First-principles data

Calculations on a surface Mo atom (bonded to 10 Mo, and to F of the adsorbate; 0.1 Å above the adsorbate-free surface's top heavy atom; one of 3 alike) beside intact adsorbed HfF4 on bare Mo(110) (coverage 0.89 per nm²) with RPBE ΔSCF on r2SCAN+rVV10 geometries (remark: its lab check passed, but had no case like this) yield a Mo 3d5/2 BE (vs. E_F, one-point calibration to experiment) of 227.95 eV and a Mo 3d5/2 binding energy shift relative to the substrate peak of 0.05 eV.
With HSE06 ΔSCF on r2SCAN+rVV10 geometries, we obtain for a Mo atom (in Cl3MoO; bonded to O and 3 Cl, and to 2 O of the surface) of the adsorbed product of the step O-H* + MoOCl4 → O-MoOCl3* + HCl on hydroxylated m-HfO2(-111) with terminal and bridging OH coverages of 2.3 and 2.3 nm⁻² (areal coverage of 0.76 per square nanometer) (remark: its lab check passed, but had no case like this; its calibration, in a metal, may not carry over; the product may have lower forms; less sure, as electrons probably drifted into a level that the hole pulls down; functionals disagree widely; less sure for a transition metal in a compound) a Mo 3d5/2 BE (vs. E_vac of the adsorbate-free surface, one-point calibration to experiment) of 238.29 eV.